Simulation summary

Crystal, Symmetry, Method, Result
KCa12Si4O18(SO4)2F, R-3m, r2SCAN meta-GGA, mean onsite force constant of the potassium atoms 23 N/m; mean onsite force constant of the calcium atoms 145 N/m; mean onsite force constant of the silicon atoms 730 N/m; mean onsite force constant of the sulfur atoms 1243 N/m; mean onsite force constant of the oxygen atoms 283 N/m; mean onsite force constant of the fluorine atoms 128 N/m
SnHfO4, I4_1md, r2SCAN meta-GGA, mean onsite force constant of the hafnium atoms 345 N/m; mean onsite force constant of the tin atoms 400 N/m; mean onsite force constant of the oxygen atoms 221 N/m